Calculated properties

When an O atom (neighbours Ga at 1.84 Å (which has 4 O), Zn at 1.90 Å (3 O), Zn at 1.95 Å (4 O); 2.86 Å from the defect) at an O vacancy (charge 0; the missing O was bonded to 4 Zn; nearest metals Zn at 1.6 Å, Zn at 1.7 Å, Zn at 1.7 Å, Zn at 2.0 Å and Zn at 3.1 Å) in gallium zinc oxide (amorphous, 1 Ga per 5 Zn) is calculated with r2SCAN meta-GGA (remark: not checked against measurements; a learned potential made the glass; with the core hole its sign may differ), the O 1s binding energy shift without final-state effects, relative to the O average in the defect-free film is -0.10 eV and the initial-state O 1s core-level binding energy shift relative to the same atom in the defect-free structure is 0.15 eV.

We ran r2SCAN meta-GGA on an O atom (bonded to 2 Ga and 1 Zn; 3.02 Å from the defect) at an O vacancy holding one H (charge +1; as H on metal; the missing O was bonded to 3 Ga; nearest metals Ga at 1.7 Å, Ga at 2.1 Å, Ga at 3.0 Å, Ga at 3.0 Å and Zn at 3.1 Å) in gallium zinc oxide (amorphous, 2 Ga per 1 Zn) (remark: not checked against measurements; a learned potential made the glass; without the cell's charged background, about 0.2 eV higher per unit of positive charge; with the core hole its sign may differ) and found that its O 1s binding energy shift without final-state effects, relative to the O average in the defect-free film is 0.06 eV and its initial-state O 1s core-level binding energy shift relative to the same atom in the defect-free structure is 0.01 eV.

When an O atom (bonded to 3 In; 2.69 Å from the defect) at an O vacancy holding one H (charge -1; as H on metal; the missing O was bonded to 1 In, 1 Ga and 2 Zn; nearest metals Zn at 1.6 Å, Ga at 1.7 Å, Zn at 2.0 Å, In at 2.6 Å and Zn at 3.2 Å) in amorphous 4:2:3 indium-gallium-zinc oxide is calculated with r2SCAN meta-GGA (remark: not checked against measurements; a learned potential made the glass; it may ionize in a larger cell; metals trap two of the electrons, and in HSE06 such forms are almost never as stable as charge +1; without the cell's charged background, about 0.2 eV higher per unit of positive charge; with the core hole its sign may differ), the O 1s binding energy shift without final-state effects, relative to the O average in the defect-free film is 0.08 eV and the initial-state O 1s core-level binding energy shift relative to the same atom in the defect-free structure is -0.17 eV.

We ran r2SCAN meta-GGA on an O atom (bonded to 2 Ga and 1 Zn; 3.93 Å from the defect) at interstitial H (charge -1; as a hydroxyl; nearest metals Ga at 2.5 Å, Ga at 2.8 Å, Ga at 2.8 Å, Ga at 2.8 Å and Zn at 3.2 Å) in gallium zinc oxide (amorphous, 5 Ga per 1 Zn) (remark: not checked against measurements; a learned potential made the glass; metals trap two of the electrons; without the cell's charged background, about 0.2 eV higher per unit of positive charge; with the core hole its sign may differ) and found that its O 1s binding energy shift without final-state effects, relative to the O average in the defect-free film is 0.13 eV and its initial-state O 1s core-level binding energy shift relative to the same atom in the defect-free structure is 0.19 eV.

When an O atom (bonded to 1 In and 2 Zn; to 1 In and 3 Zn without the defect; 3.88 Å from the defect) at interstitial H (charge +1; as a hydroxyl; nearest metals Zn at 2.4 Å, Zn at 2.5 Å, Zn at 2.5 Å, In at 2.6 Å and Zn at 2.6 Å) in indium zinc oxide (amorphous, 1 In per 2 Zn) is calculated with r2SCAN meta-GGA (remark: not checked against measurements; a learned potential made the glass; without the cell's charged background, about 0.2 eV higher per unit of positive charge; with the core hole its sign may differ), the O 1s binding energy shift without final-state effects, relative to the O average in the defect-free film is -0.80 eV and the initial-state O 1s core-level binding energy shift relative to the same atom in the defect-free structure is 0.05 eV.

We ran r2SCAN meta-GGA on an O atom (bonded to 1 In, 2 Ga and 1 Zn; 3.37 Å from the defect) at an O vacancy holding one H (charge -1; as H on metal; the missing O was bonded to 2 In, 1 Ga and 1 Zn; nearest metals Zn at 1.9 Å, In at 2.3 Å, In at 2.3 Å, Ga at 2.5 Å and In at 3.4 Å) in amorphous In-Ga-Zn oxide (In:Ga:Zn = 1:2:1) (remark: not checked against measurements; a learned potential made the glass; it may ionize in a larger cell; metals trap two of the electrons, and in HSE06 such forms are almost never as stable as charge +1; without the cell's charged background, about 0.2 eV higher per unit of positive charge; with the core hole its sign may differ) and found that its O 1s binding energy shift without final-state effects, relative to the O average in the defect-free film is -0.15 eV and its initial-state O 1s core-level binding energy shift relative to the same atom in the defect-free structure is -0.24 eV.

When an O atom (bonded to 2 In and 1 Ga; 3.80 Å from the defect) at an O vacancy (charge 0; the missing O was bonded to 2 In and 2 Ga; nearest metals In at 2.0 Å, Ga at 2.0 Å, Ga at 2.4 Å, In at 2.9 Å and In at 3.4 Å) in indium gallium oxide (amorphous, 1 In per 1 Ga) is calculated with r2SCAN meta-GGA (remark: not checked against measurements; a learned potential made the glass; with the core hole its sign may differ), the O 1s binding energy shift without final-state effects, relative to the O average in the defect-free film is 0.19 eV and the initial-state O 1s core-level binding energy shift relative to the same atom in the defect-free structure is -0.06 eV.

We ran r2SCAN meta-GGA on an O atom (bonded to 4 In; 3.97 Å from the defect) at interstitial H (charge -1; as H on metal; nearest metals In at 1.8 Å, In at 2.1 Å, In at 2.3 Å, In at 2.8 Å and In at 3.5 Å) in indium gallium oxide (amorphous, 3 In per 1 Ga) (remark: not checked against measurements; a learned potential made the glass; usually not the lowest form at this charge; without the cell's charged background, about 0.2 eV higher per unit of positive charge; with the core hole its sign may differ) and found that its O 1s binding energy shift without final-state effects, relative to the O average in the defect-free film is 0.51 eV and its initial-state O 1s core-level binding energy shift relative to the same atom in the defect-free structure is 0.05 eV.

We ran r2SCAN meta-GGA on an O atom (bonded to 2 Ga and 1 Zn; 3.60 Å from the defect) at an O vacancy (charge 0; the missing O was bonded to 1 Ga and 2 Zn; nearest metals Ga at 1.5 Å, Zn at 1.8 Å, Zn at 2.1 Å, Ga at 2.8 Å and Ga at 3.3 Å) in gallium zinc oxide (amorphous, 1 Ga per 1 Zn) (remark: not checked against measurements; a learned potential made the glass; with the core hole its sign may differ) and found that its O 1s binding energy shift without final-state effects, relative to the O average in the defect-free film is -0.01 eV and its initial-state O 1s core-level binding energy shift relative to the same atom in the defect-free structure is -0.19 eV.

We ran r2SCAN meta-GGA on an O atom (bonded to 1 In and 2 Ga; 2.55 Å from the defect) at interstitial H (charge -1; as H on metal; nearest metals Ga at 1.6 Å, In at 2.1 Å, Ga at 3.0 Å, Ga at 3.0 Å and Ga at 3.3 Å) in indium gallium oxide (amorphous, 1 In per 5 Ga) (remark: not checked against measurements; a learned potential made the glass; usually not the lowest form at this charge; without the cell's charged background, about 0.2 eV higher per unit of positive charge; with the core hole its sign may differ) and found that its O 1s binding energy shift without final-state effects, relative to the O average in the defect-free film is -0.30 eV and its initial-state O 1s core-level binding energy shift relative to the same atom in the defect-free structure is 0.06 eV.

We ran r2SCAN meta-GGA on an O atom (bonded to 3 In and 1 Zn; 2.92 Å from the defect) at an O vacancy (charge 0; the missing O was bonded to 4 Zn; nearest metals Zn at 1.2 Å, Zn at 1.5 Å, Zn at 2.6 Å, Zn at 3.0 Å and Zn at 3.0 Å) in indium zinc oxide (amorphous, 1 In per 3 Zn) (remark: not checked against measurements; a learned potential made the glass; it may ionize in a larger cell; includes a lasting rearrangement of the glass; with the core hole its sign may differ) and found that its O 1s binding energy shift without final-state effects, relative to the O average in the defect-free film is -0.21 eV and its initial-state O 1s core-level binding energy shift relative to the same atom in the defect-free structure is -0.34 eV.

We ran r2SCAN meta-GGA on an O atom (bonded to 3 Ga; 3.62 Å from the defect) at interstitial H (charge -1; as H on metal; nearest metals In at 1.9 Å, In at 2.0 Å, Ga at 3.0 Å, Ga at 3.2 Å and In at 3.4 Å) in amorphous 2:3:1 indium-gallium-zinc oxide (remark: not checked against measurements; a learned potential made the glass; the structure isn't a minimum in HSE06; usually not the lowest form at this charge; without the cell's charged background, about 0.2 eV higher per unit of positive charge; with the core hole its sign may differ) and found that its O 1s binding energy shift without final-state effects, relative to the O average in the defect-free film is 0.40 eV and its initial-state O 1s core-level binding energy shift relative to the same atom in the defect-free structure is 0.24 eV.